A Cl atom (bonded to Si; one of 2 alike) of intact adsorbed SiCl4 on (001)-oriented monoclinic HfO2 after surface hydroxylation (7.6 × 10¹⁴ OH/cm² in bridging sites) (θ = 0.95 nm⁻²) was studied in PBEsol ΔSCF on r2SCAN+rVV10 geometries (remark: its lab check passed, but had no case like this), where its Cl 2p3/2 core ionization energy (relative to the vacuum level of the surface with no adsorbate, calibrated using one experimental peak) equals 204.89 eV.
An ordered monolayer of the thiol C8H18S (R-SH → RS* + ½ H2, R = octyl) on bare CoSi2(111), ending in a Si-Co-Si trilayer was studied in r2SCAN+rVV10 on rev-vdW-DF2 geometries (remark: not checked against measurements; a small difference, which magnifies errors), where its differential reaction energy per molecule from 3.28 to 4.10 molecules/nm² (negative = favorable) equals -1.5 eV and its differential reaction energy per molecule from 4.10 to 5.47 molecules/nm² (negative = favorable) equals 0.3 eV.
Within r2SCAN ΔSCF, an N atom (bonded to 5 Ti at 2.00 to 2.33 Å; 2.9 Å from the defect's centre; in the electrode's outer plane) at interstitial Cl (2.3 Å into the monoclinic ZrO2(010) from the electrode's outer plane) in a stack of metal-insulator-metal stack of monoclinic (010) ZrO2 with (001) TiN electrodes and an additional oxygen dose of 5.5 × 10¹⁴ atoms/cm² (remark: atoms' shifts narrowly missed their lab check; one small model of the interface) is found to have a N 1s BE (vs. EF, calibrated to one measured line) of 396.32 eV and a N 1s XPS peak shift on the binding-energy scale, measured from the mean position inside the defect-free electrode of -0.86 eV.
Ge(110), with one H on each top Ge atom, after replacing 8.8 H per nm² by Cl (1.36 nm² cell) was studied in r2SCAN+rVV10, where its number of broken back bonds per cell equals 0.
Within r²SCAN, the Ir(111)/bcc Ta(110) CSL heterointerface containing Cu (Γ = 1/0.77 atoms/nm², 6:5 interface supercell, twisted by 19.5°, Ta lattice strained 0.8% and -1.3%) (remark: not checked against measurements; an idealized interface, with no sites tried inside the Ta) is found to have a ΔE_seg for the most stable segregation site, bulk Ir substitutional reference (negative = attractive) of -0.20 eV.
Within ωB97X-D3(BJ), the TaClF4 + HCl → TaCl2F3 + HF protolysis transition state in the gas phase (on the S = 0 spin surface) is found to have an imag. freq. (abs. value) of 626 cm^-1 and a net charge of the first reactant fragment from Hirshfeld population analysis of -0.05 e.
Within r²SCAN, V_O in amorphous Ga-Sn-Zn-O (Ga:Sn:Zn = 1:2:4 at. ratio) (EF = E_CBM, μ = ½E(O2)) (remark: a learned potential made the glass; not checked against measurements; some of its traps are shallow in r2SCAN, and may ionise in a larger cell) is found to have a root-mean-square deviation of the formation energy from its site average, charge 0 of 0.58 eV.
Within r2SCAN+rVV10, the etch step (*N)SiF3 + HF(g) + H2O(g) → *NH + H2O(g) + SiF4(g) (HF breaking the last Si-N back bond, with H2O as the proton's relay; once the site has reacted with 2 HF) on amorphous Si3N4 with NH2 and NH surface densities of 4.3 and 4.3 nm⁻² (at the silicon atom originally bound to fluorine at 1.58, 1.58 and 1.58 Å and to nitrogen at 1.67 Å, with the 1.67 Å bond being cleaved, 1.16 nm² slab model) (remark: this method missed its lab check on barriers; its edge-sharing tetrahedra may be unusually reactive; one patch of a glass that a learned potential made; one site of one small amorphous model; the surface is metastable, as it has a lower form) is found to have a transition state energy ETS referenced to the free reactants of -0.10 eV and an activation energy of the reverse reaction starting from the adsorbed products of 0.96 eV.